First-principles data

When the dissociation of SiHOC(CH3)(CHC(CH3)(O))* into SiOC(CH3)(CHC(CH3)(O))* and H* on Si-terminated IrSi(011) (lattice parameters b < a < c) is calculated with r2SCAN+rVV10//rev-vdW-DF2 (remark: not checked against measurements), the reaction energy with each species adsorbed separately is 0.48 eV.

When a t-HfO2 (001) slab in vacuum (P42/nmc, 6 cation layers) (orientation referred to a 3.6 Å × 3.6 Å × 5.2 Å cell, in-plane strain εxx = εyy = +3%, uncovered faces, symmetry kept fixed) is calculated with r2SCAN+rVV10 (remark: this method missed its lab check; keeps its phase only while its symmetry is held), the bulk-referenced out-of-plane strain between cation planes 1 and 2 (labeled from the surface, two-face average) is 1.3 %, the bulk-referenced out-of-plane strain between cation planes 2 and 3 (labeled from the surface, two-face average) is 0.9 % and the bulk-referenced out-of-plane strain between cation planes 3 and 4 (labeled from the surface, two-face average) is 0.6 %.

When Na_Al in wurtzite AlN (most stable geometry for each charge state) is calculated with DFT-HSE06 (remark: not checked against measurements), the (0/−) charge transition level above the VBM is 1.37 eV, the shift per unit pressure of the (0/-1) defect level measured from the valence band edge, ET − EV is 1 meV/GPa and the pressure coefficient of EC − ε(0/-1) is 43 meV/GPa.

When the reaction ScCpCl* → Sc(Cp)* + Cl* on Al/Sc-terminated Al3Sc(111) is calculated with r2SCAN+rVV10//rev-vdW-DF2 (remark: the same calculation in rev-vdW-DF2 missed its lab check; the saddle has no imaginary mode on a rigid slab), the barrier height from the adsorbed reactant to the transition state is 0.76 eV.

We ran RPBE-D3//r2SCAN+rVV10 on HBr adsorbed on fluorinated monoclinic ZrO2(-111), with 18.0 F per nm² (coverage 0.75 per nm², intact) (remark: not checked against measurements; the surface is metastable, as it has a lower form) and found that its adsorption energy E_ads (negative = exothermic) is -0.16 eV.

We ran r2SCAN on HSE06 geometries on Cu_Ga in monoclinic Ga2O3 (charge +1, spin 3/2, on the Ga site with 6 O at a mean 2.00 Å, about Cs symmetry, nucleus: O with 3 Ga at 1.89 to 2.04 Å, 3.24 Å from the atom with the most spin) and found that its oxygen-17 quadrupole coupling constant (QCC) is -1.30 MHz and its net spin within the atom's Voronoi cell is 0.335 electrons.

When a Zn atom (bonded to 4 O; 2.48 Å from the defect) at an O vacancy holding two H (charge +2; as one H on metal and a hydroxyl; the missing O was bonded to 2 Ga and 2 Zn; nearest metals Ga at 1.8 Å, Zn at 2.2 Å, Ga at 2.3 Å, Zn at 2.5 Å and Ga at 3.2 Å) in amorphous Ga-Zn oxide (Ga:Zn = 5:1) is calculated with DFT-r2SCAN (remark: not checked against measurements; a learned potential made the glass; without the cell's charged background, about 0.2 eV higher per unit of positive charge; with the core hole its sign may differ), the Zn 1s binding energy shift without final-state effects, relative to the Zn average in the defect-free film is 0.17 eV and the Zn 1s binding energy shift in the initial-state approximation, relative to the same atom without the defect is 0.48 eV.

We ran ωB97M-V/SMD//B3LYP-D4 on hydrolytic Si–N scission mediated by aqueous H2SO4 in a Si(NH2)2(OH)-NHSiH3 cluster representing silicon nitride (associative reaction path, 1 M etchant as a preformed complex, 3 added explicit waters) (remark: this method missed its lab check; probably overstates the barrier, as another protonated group would leave first; ωB97M-V's Si-N barriers are far below those from measured etch rates) and found that its gas-phase ΔEel part of the activation Gibbs energy at 25 °C is 8.7 kJ/mol, its implicit-solvent correction to the activation free energy at 25 °C is 45.7 kJ/mol, its zero-point vibrational energy (ZPVE) contribution to the Gibbs energy of activation at 25 °C is -11.3 kJ/mol, its ΔH_therm contribution to ΔG‡(25 °C) is 0.3 kJ/mol and its entropic contribution (−TΔS‡) to the Gibbs free energy of activation at 25 °C is -1.3 kJ/mol.

When the reaction cyclo[C(CH2CH3)(O)CCCHCHCH]* → CH3CH2C(O)CCCHCHCH* on Mo(321) is calculated with RPBE//rev-vdW-DF2, the barrier height from the adsorbed reactant to the transition state is 0.33 eV.

We ran RPBE//rev-vdW-DF2 on SiClF3* → SiClF2* + F* on Ni/Si-terminated NiSi(111) (remark: not checked against measurements) and found that its reaction energy with each species adsorbed separately is -0.95 eV.

When a shorted FeCAP made of (001)-oriented Pca21 Hf0.5Zr0.5O2 and (111)-oriented, titanium-terminated TiN electrodes (8 cation planes thick, ordered alloy, at -2% biaxial strain, rock-salt TiN strained to fit the film, abrupt single-domain model, polarization counted from cubic fluorite, planes counted from the interface that the polarization points away from) is calculated with r2SCAN+rVV10 (remark: not checked against measurements), the layer-projected DOS at the Fermi energy, cation layer 1 is 0.22 per eV per cation, the layer-projected DOS at the Fermi energy, cation layer 2 is 0.011 per eV per cation, the layer-projected DOS at the Fermi energy, cation layer 3 is 0.0014 per eV per cation, the layer-projected DOS at the Fermi energy, cation layer 4 is 0.00022 per eV per cation, the layer-projected DOS at the Fermi energy, cation layer 5 is 0.00053 per eV per cation and the layer-projected DOS at the Fermi energy, cation layer 6 is 0.0074 per eV per cation.

When MoO2Br2 adsorbed on a full inhibitor layer of acetylacetone (enol) (bound by Hacac + NH2* → C5H7O2* + NH3; 3.4 per nm²), less one molecule per cell, on amorphous Si3N4, surface groups: 4.3 NH2/nm² + 4.3 NH/nm² (1.16 nm² surface unit cell) is calculated with HSE06-D3(BJ)//r2SCAN+rVV10 (remark: not checked against measurements; one patch of a glass that a learned potential made; the slab has a lower form), the ΔE_ads for the molecularly adsorbed state (negative = stable) is -0.98 eV.

When gaseous SF6 (name: sulfur hexafluoride) is calculated with ωB97M-V//ωB97X-D3(BJ), the F 2p weight in the excess-electron MO of the relaxed anion is 60 %, the S 3s weight in the excess-electron MO of the relaxed anion is 32 %, the S 3p weight in the excess-electron MO of the relaxed anion is 4 % and the excess-electron orbital RMS radius (optimised anion) is 1.7 angstrom.

When gaseous AlMe2(NiPr2) (name: (diisopropylamido)dimethylaluminium) is calculated with ωB97M-V without VV10//ωB97X-D3(BJ) (remark: not checked against measurements), the α_iso (static, electronic) is 20.0 Å³.

When the reaction Si2H6(g) → SiH3* + SiH3* (dissociative adsorption) at the two atoms of one dimer (bare Si and bare Si) on otherwise hydrogen-covered Si0.75Ge0.25(001)-(2×1) surface (surface cell area 2.41 nm²) is calculated with HSE06-D3(BJ)//r2SCAN+rVV10 with a ωB97M-V cluster correction (remark: r2SCAN+rVV10 missed its lab check on barriers; one random arrangement of the alloy), the activation energy from the adsorbed state is 0.42 eV, the energy of the transition state above the separated reactants is -0.14 eV, the reverse barrier is 2.64 eV and the overall barrier height, largest energy difference between any state and a later, higher one is 0.42 eV.

When the reaction [C2H3O2]* + MoCl5 → Cl* + [C2H3O2]MoCl4* at a full inhibitor layer of acetic acid (bound by AcOH → C2H3O2* + ½ H2; 5.6 per nm²) on bare TiN(100) surface (cell footprint 1.78 nm², gas pressure set to 10 Pa) is calculated with transition-state theory on r2SCAN+rVV10 (remark: not checked against measurements; each molecule is taken to wait as the bound ion; from a constrained structure, not a true saddle; its electronic state is in doubt; the adsorbed precursor is ionized, so this holds only at about one per cell; the product can fall back, so it assumes a further step that takes 1 s; with estimated vibrations), the log10 of the net rate per site in s⁻¹ at 250 °C, ignoring competing reactions is -6.1, the log10 of the net rate per site in s⁻¹ at 400 °C, ignoring competing reactions is -5.2 and the log10 of the net rate per site in s⁻¹ at 550 °C, ignoring competing reactions is -5.7.

We ran PBE0-D3(BJ)/SMD//B3LYP-D4 on the aqueous oxidation of the Si-Sb bond of SiH2(OH)-SbH2 (a cluster model of antimony-doped silicon) by peracetic acid (stepwise oxidative pathway, 1 M etchant, 3 added explicit waters) (remark: this method missed its lab check) and found that its Gibbs energy change ΔG for forming the prereaction complex from the separated reactants at 25 °C is 15.2 kJ/mol, its Gibbs energy of the first transition state relative to the separated reactants (Sb-O forms and O-O breaks, 25 °C) is 70.2 kJ/mol, its Gibbs energy of the first intermediate relative to the separated reactants (with the bond whole after the oxidant has split, 25 °C) is -228.6 kJ/mol, its Gibbs energy of the second intermediate relative to the separated reactants (with the bond whole after the oxidant has split, 25 °C) is -221.7 kJ/mol, its Gibbs energy of the third transition state relative to the separated reactants (Si-O forms and Si-Sb breaks, 25 °C) is -168.7 kJ/mol and its product-complex free energy at 25 °C, referenced to the free reactants is -391.2 kJ/mol.

We ran B2GP-PLYP-D3(BJ)//ωB97X-D3(BJ) on the gas-phase dissociative ionization e⁻ + GeCl3(dmae) → GeCl3 + dmae⁺ (rearranged) + 2 e⁻ (dmae: 2-dimethylaminoethoxo) (remark: not checked against measurements) and found that its minimum energy thermochemically required for the reaction at 0 K is 8.70 eV.

We ran LAK on r2SCAN geometries on an H atom (neighbours In at 1.89 Å (which has 4 O), Zn at 1.99 Å (3 O), In at 2.40 Å (4 O); nearest O at 2.62 and 2.67 Å) at an O vacancy holding one H (charge +1; as H on metal; the missing O was bonded to 2 In and 2 Zn; nearest metals Zn at 2.0 Å, In at 2.2 Å, Zn at 2.2 Å, In at 2.3 Å and Ga at 3.7 Å) in a-InGaZnO (In:Ga:Zn = 5:1:6) (remark: such values missed their lab check, which had only other elements; a learned potential made the glass) and found that its ²H quadrupole coupling constant C_Q is 0.036 MHz and its quadrupolar asymmetry is 0.63.

We ran PBEsol ΔSCF on r2SCAN+rVV10 geometries on a C atom (in C2H5Al; bonded to 3 H and C) of reacted AlEt3 (split into C2H5Al (on Co and Si) and 2 × C2H5 (on Si)) on adsorbate-free (111) surface of CoSi2 with Si/Co/Si as its top three atomic layers (at a coverage of 0.91/nm²) (remark: not checked against measurements; other products may be lower) and found that its core-level C 1s binding-energy shift (relative to C bonded to 3 H and C in gaseous AlEt3, after adding the adsorbate-free surface's work function) is -0.78 eV.

When SiCl2F2* -> SiClF2* + Cl* on PtSi(011) with Si termination, in the b < a < c setting is calculated with RPBE//rev-vdW-DF2 (remark: the reactant is unbound in this method, so this means little), the barrier height from the adsorbed reactant to the transition state is 0.69 eV.

When boron carbide (B13C2) (r2SCAN-relaxed structure) is calculated with HSE06 + Boltzmann transport with a constant mean free path (remark: the same calculation in r2SCAN missed its lab check), the low-field ordinary Hall constant at 295 K for a field applied along the a direction (positive if hole-like) is 1.14 ×10⁻¹⁰ m³/C, the ordinary weak-field Hall coefficient at 295 K with the field along the c axis (negative for electron-like carriers) is 1.53 ×10⁻¹⁰ m³/C and the ordinary RH at 295 K (low-field limit, directional average, negative if electron-like) is 1.27 ×10⁻¹⁰ m³/C.

When the reactant complex of the gas-phase ligand exchange Cu(dmap)2 + BH3 → CuH(dmap) + BH2OCH(CH2N(CH3)2)(CH3) (doublet; dmap: 1-dimethylamino-2-propoxide) is calculated with ωB97M-V//ωB97X-D3(BJ) (remark: not checked against measurements), the H − H(separated reactants) at 298 K is -153.5 kJ/mol.

When an O atom (bonded to 4 In; to 3 In without the defect; 3.02 Å from the defect) at interstitial H (charge -1; as H on metal; nearest metals In at 1.9 Å, In at 2.0 Å, In at 2.9 Å, In at 3.1 Å and In at 3.1 Å) in glassy In2O3 is calculated with DFT-r2SCAN (remark: such values missed their lab check; a learned potential made the glass; usually not the lowest form at this charge), the ¹⁷O quadrupole coupling C_Q (eQV_zz/h) is -2.68 MHz and the quadrupolar asymmetry is 0.31.

We ran scalar-relativistic r2SCAN on an isolated neutral Mn–Ni atom pair (most stable electronic state found) and found that its energy difference ΔE between the second-lowest and lowest electronic configurations found at a separation of 0.25 Å is 0.72 eV, its energy difference ΔE between the second-lowest and lowest electronic configurations found at a separation of 0.45 Å is 0.67 eV, its energy difference ΔE between the second-lowest and lowest electronic configurations found at a separation of 0.6 Å is 0.58 eV, its energy difference ΔE between the second-lowest and lowest electronic configurations found at a separation of 0.7 Å is 0.78 eV, its energy difference ΔE between the second-lowest and lowest electronic configurations found at a separation of 0.8 Å is 0.31 eV and its energy difference ΔE between the second-lowest and lowest electronic configurations found at a separation of 0.9 Å is 0.28 eV.

We ran LAK on r2SCAN geometries on beta-Ga2O3 (C2/m) containing 3.2×10²¹ molybdenum atoms per cubic centimeter in place of 8.33% of its gallium atoms (r2SCAN cell dimensions of the dopant-free crystal, periodic neutral dopants on 6-coordinate sites with O ligands, spin-orbit effects excluded) (remark: not checked against measurements) and found that its computed mean energy of the majority-spin Mo d level in the gap (above the valence band edge) is 2.52 eV, its computed bottom of the majority-spin Mo d level in the gap (above the valence band edge) is 2.14 eV, its computed top of the majority-spin Mo d level in the gap (above the valence band edge) is 2.74 eV, its filling of the majority-spin Mo d level in the gap is 100 % and its share on Mo of the majority-spin Mo d level in the gap is 80 %.

We ran rev-vdW-DF2 with HSE06 band edges on Rh on Si's site in 4H-SiC (P63mc) (on the 2b site with 4 C neighbours at a mean 1.89 Å, with the pure elements as reservoirs) (remark: not checked against measurements) and found that its defect formation energy at mid-gap is 4.35 eV and its equilibrium charge state for a mid-gap Fermi level is 1 e.

When Cu_Si in orthorhombic Si2ON2 (Cmc2_1, orthorhombic) is calculated with DD-RSH-CAM (remark: less sure for a partly filled d or f shell; the host's gap may be too wide; this method missed its lab check), the (+/0) charge transition level above the VBM is 1.59 eV, the (+/0) charge transition level below the CBM is 6.52 eV, the (0/−) charge transition level above the VBM is 2.63 eV, the (0/−) charge transition level below the CBM is 5.48 eV, the (−/2−) charge transition level above the VBM is 3.03 eV and the (−/2−) charge transition level below the CBM is 5.08 eV.

When the gas-phase dissociative electron attachment e⁻ + CoCl2(AsH3) → CoCl(AsH3)⁻ + Cl is calculated with r2SCAN-D4//ωB97X-D3(BJ) (remark: not checked against measurements; a ground state's spin is unsure), the minimum energy thermochemically required for the reaction at 0 K is 2.55 eV.

When the N-terminated rock-salt TaN(111) / CsCl-type RuAl(110) junction (written bottom/top, 12:8 surface unit cells matched, mismatch strain up to 2.2%, each crystal twisted by 8° from the previous one (close-packed rows)) is calculated with PBEsol + Landauer transport (remark: the same calculation in r2SCAN missed its lab check on sharp joins of pure metals; an idealized interface), the AR is 3.16 fΩ m², the mode-averaged reflection probability of electrons injected from the bottom TaN electrode is 84.4 %, the R̄ for electrons incident from the upper RuAl is 80.9 % and the conductance per area from the Landauer formula is 0.2616 ×10¹⁵ S/m².

When an intermediate of the gas-phase ligand exchange SiF4 + AlH(CH3)2 → SiHF3 + Al(CH3)2F (singlet, with both the old and the new bonds) is calculated with r2SCAN-D4//ωB97X-D3(BJ) (remark: not checked against measurements), the H − H(separated reactants) at 298 K is -30.8 kJ/mol.

When acid-assisted Si–F hydrolysis of Si(OH)3-F in water (acid: H3O⁺) (extra explicit waters: 3, etchant: 1 M, mechanism: associative) is calculated with B3LYP-D4/C-PCM (remark: this method missed its lab check; probably too high, as the hydronium must stay beside the bond), the Gibbs free energy increase at 25 °C between the two points that define the ωB97M-V barrier is 94.2 kJ/mol.